DFT results

HfWO<sub>5</sub> (space group #31) by DFT (PBE) → lattice parameter a 3.861 Å, b-axis length 3.947 Å, unit cell dimension c 13.35 Å, ρ 7.223 g/cm3, average nearest-neighbor distance 1.903 Å
rutile tantalum dioxide (space group #136), +0.5% (001) biaxial strain by DFT (PBE) → N(E) within ~0.2 eV of E<sub>F</sub> 0.396 states/eV per atom, total energy per atom referenced to zero strain 0.711 meV/atom, average in-plane stress (σ<sub>xx</sub> + σ<sub>yy</sub>)/2 (tensile > 0) 2.099 GPa
ordered AlSe<sub>0.5</sub>S<sub>0.5</sub> (space group #187), -1.6% (0001) biaxial strain by PET-OMat-S+D3(BJ) (machine-learned potential) (remark: without LO-TO splitting) → ω<sub>max</sub>(Γ) 485 1/cm
TaMnPb2Si2 (space group C2/m) by DFT (r2SCAN) → N(E) within ~0.2 eV of E<sub>F</sub> 0.484 states/eV per atom, spin polarization P close to the Fermi level -19.11 %, maximum local spin moment 3.974 Bohr magnetons
V<sub>3</sub>AgZn<sub>8</sub> (space group #123) by DFT (PBE) (remark: doubtful) → N(E) within ~0.4 eV of E<sub>F</sub> 0.566 states/eV per atom, spin polarization P close to the Fermi level 6.42 %, maximum local spin moment 1.723 Bohr magnetons
ordered Zr<sub>0.5</sub>Ti<sub>0.5</sub>O<sub>2</sub> (space group #51), +1.5% [010] uniaxial strain by DFT (PBEsol) → d<sub>max</sub> from Zr to its first coordination shell 2.188 Å, average transverse strain -0.512 %
GeSi2N4 (space group P21/m) by PBE+D3 → m<sub>h</sub>* (harmonic average over directions) 1.118 m_e
Hf<sub>2</sub>ZrTiO<sub>8</sub> (space group #38) by DFT (PBEsol) → V/N 11 Å³ per atom